First-principles data

With PBEsol, we obtain for Cs2HgSiSe4 (I-4) a G_H of 7.81 GPa, a polycrystalline Young's modulus (Hill) of 21.08 GPa, an elastic tensor component C11 of 43.36 GPa, an elastic tensor component C12 of 27.87 GPa and an elastic tensor component C13 of 15.41 GPa. Calculations on CuRh₂Y₂ (Immm) with r2SCAN yield a mean atomic volume of 19.3 Å3/atom. With r2SCAN+D3(BJ), we obtain for SrN₃Br (P2₁/m) a m_e* of 1.09 mₑ. Calculations on NiInSn (I4/mmm) with HSE06 (remark: without LO-TO splitting) yield a maximum zone-center phonon frequency (no LO-TO splitting) of 190 cm^-1. With r2SCAN, we obtain for CdRb₃H₅ (I4/mcm) (ε_biax = +2.4% in the (001) plane) a lowest zone-center optical phonon frequency (negative if imaginary) of 26.93 cm^-1, an ε_∞ (isotropic average) of 2.864, a static refractive index n(0) averaged over directions of 1.692 and an optical birefringence (extraordinary minus ordinary) of 0.020. Calculations on CoPdAgIn (Pmmm) (+4.5% shear strain between [001] and [010]) with AM05+SOC yield a net magnetization of 0.30 μB/atom. With HSE06, we obtain for InScSe₂ (P6₃/mmc) (ε_biax = +1% in the (0001) plane) a mean atomic volume of 25.9 Å3/atom. Calculations on Cu₂AuPSe₄ (I4̄2m) (with the lattice vectors of AgCu₂PSe₄) with PBEsol yield a theoretical band gap E_g of 0.00 eV. With PBE0, we obtain for PbZn₂GeP₄ (I4̄) a mean atomic volume of 21.9 Å3/atom. Calculations on Mn3NiAs (P-4m2) with PBEsol (remark: doubtful) yield a net magnetization of 0.00 μB/atom. With HSE06, we obtain for Zr2As (I4/mmm) a theoretical band gap E_g of 0.00 eV. With MACE-MPA-0 (machine-learned potential), we obtain for GaNb₂C MAX phase (ε_biax = +1.5% in the (0001) plane) a lowest zone-center optical phonon frequency (negative if imaginary) of 82.45 cm^-1. With PBEsol, we obtain for Li₂KCsO₂ (Cm) (with the lattice vectors of CsKIn₂O₂) a lowest zone-center optical phonon frequency (negative if imaginary) of 53.15 cm^-1. Calculations on Cd₂MgO₃ (Immm) with PBEsol yield a lowest zone-center optical phonon frequency (negative if imaginary) of 110.8 cm^-1. With PBEsol, we obtain for BeZnSe2 (P-4m2) (+2% uniaxial strain along [001]) a theoretical band gap E_g of 2.28 eV. With PET-MAD-S 1.6+D3(BJ) (machine-learned potential), we obtain for Hg₄SeSPo₂ (I4̄) a G_H of 9.03 GPa, a polycrystalline Young's modulus (Hill) of 25.38 GPa, an elastic tensor component C11 of 51.66 GPa, an elastic tensor component C12 of 41.93 GPa, an elastic tensor component C13 of 41.59 GPa and an elastic tensor component C33 of 48.05 GPa. With HSE06, we obtain for Ag₂SrSiS₃Se (P1) a lowest zone-center optical phonon frequency (negative if imaginary) of 23.41 cm^-1. With PBEsol, we obtain for Mg₂SrCs₂S₄ (C2/m) (ε_biax = -1.6% in the (001) plane) a lowest zone-center optical phonon frequency (negative if imaginary) of 40.92 cm^-1. With GLLB-SC, we obtain for Mg2BeHgZn2Te6 (C2) a theoretical direct band gap of 2.143 eV. Calculations on AuLaSrS₃ (Cmcm) with PBEsol yield a static relative permittivity of 17.5. Calculations on WMoSe2S2 (P1) with HSE06+D3(BJ) yield a mean atomic volume of 17.8 Å3/atom. With HSE06, we obtain for Pb₃SnSSe₂Te (Pmm2) a theoretical band gap E_g of 0.26 eV. With LDA (VWN), we obtain for Ba2ZrNbO6 (Fm-3m) an electronic DOS in a window of about ±0.2 eV centered on the Fermi energy of 0.212 states/eV per atom. With r2SCAN+D3(BJ), we obtain for SnIrSe₄ (P1̄) a mean atomic volume of 23.1 Å3/atom.